At the rev-vdW-DF2 level, CH2* decomposition to CH* + H* on the Si termination of C49-TiSi2(021) in the a < c < b cell setting shows a C-H bond length in the transition state (breaking bond) of 1.64 angstrom, a modulus of the imaginary harmonic frequency of the transition structure on a rigid slab of 926 cm^-1, a net Bader charge of the adsorbate at the transition state of -1.56 e and a change in forward activation energy on including zero-point energy of -0.14 eV.
At the rev-vdW-DF2 level, CH3O* → HCHO* + H* on W(110) shows a C-H bond length in the transition state (breaking bond) of 1.50 angstrom, a modulus of the imaginary harmonic frequency of the transition structure on a rigid slab of 982 cm^-1, a net Bader charge of the adsorbate at the transition state of -0.88 e and a change in forward activation energy on including zero-point energy of -0.17 eV.
At the rev-vdW-DF2 level, surface decomposition of CH3CH2C* to CH3CHC* + H* on the Al termination of RuAl(100) shows a C-H bond length in the transition state (breaking bond) of 1.80 angstrom, a modulus of the imaginary harmonic frequency of the transition structure on a rigid slab of 552 cm^-1, a net Bader charge of the adsorbate at the transition state of -2.00 e and a change in forward activation energy on including zero-point energy of -0.14 eV.
At the rev-vdW-DF2 level, HCOOH* dissociation to COOH* and H* on the Mo(110) surface at a Cp precoverage of 2.3 nm⁻² (periodic surface cell of 1.75 square nanometres) shows a C-H bond length in the transition state (breaking bond) of 1.44 angstrom, a modulus of the imaginary harmonic frequency of the transition structure on a rigid slab of 608 cm^-1, a net Bader charge of the adsorbate at the transition state of -1.05 e and a change in forward activation energy on including zero-point energy of -0.12 eV.